Calculated properties

PET-OMAD-S (machine-learned potential) run on trigonal K3ZrNb2O9 (P-3m1), Ta-on-Nb substitution, 1 of 6 replaced finished: ΔE_sub = -0.77 eV